Crystal & Space group & Case & Theory & Result \\
\hline
ruthenium monoaluminide (RuAl) & No. 221 & atomic hydrogen adsorbed on the (110) surface, unreconstructed, with the step along [1-11], on the vicinal (5 4 -1) surface with terraces 10.9 Å wide, one H per 10.3 Å of step, with H at the step, bonded to 1 Ru of the step's foot and 1 Ru of the terrace & PBEsol & height above the unrelaxed step edge, the lower of its 2 distinct values -1.03 Å; height over the unrelaxed step-edge position, the greater of the 2 distinct values -1.00 Å; in-plane distance from the unrelaxed step edge towards the lower terrace, minimum of 2 distinct values 2.32 Å; Δx from the unrelaxed step edge toward the lower terrace, highest of 2 distinct values 2.63 Å; shortest H-Ru interatomic distance 1.77 Å \\
copper (Cu) & No. 225 & atomic bromine adsorbed on the (111) surface, unreconstructed, with the A step (close-packed, with a square microfacet), on the vicinal (557) surface with terraces 12.4 Å wide, one Br per 7.6 Å of step, with Br at the step, in an hcp hollow, bonded to 2 Cu of the step's edge and 1 Cu of the terrace & PBEsol & vertical distance above the unrelaxed step edge 1.89 Å; lateral offset from the unrelaxed step edge toward the lower terrace -0.41 Å; shortest Br-Cu interatomic distance 2.40 Å \\
iridium (Ir) & No. 225 & Co impurity on the (111) surface, unreconstructed, with the B step (close-packed, with a triangular microfacet), on the vicinal (332) surface with terraces 12.5 Å wide, one Co per 8.1 Å of step, with Co in place of a top-layer Ir atom at the step's foot & PBEsol & vertical distance above the unrelaxed step edge -2.21 Å; lateral offset from the unrelaxed step edge toward the lower terrace 0.82 Å; shortest Co-Ir interatomic distance 2.61 Å \\